Within DFT-PBEsol, In2Sb (No. 194) is found to have an average DOS within approximately ±0.4 eV of the Fermi level of 0.378 states/eV per atom. Ba3Lu2O7 (No. 139) ((110) biaxial strain, ε = +2%) was studied in DFT-PBEsol, where its average DOS within approximately ±0.4 eV of the Fermi level equals 0.940 states/eV per atom, its elastic strain energy equals 7.442 meV per atom and its direction-averaged in-plane stress σip (positive for tension) equals 3.388 GPa.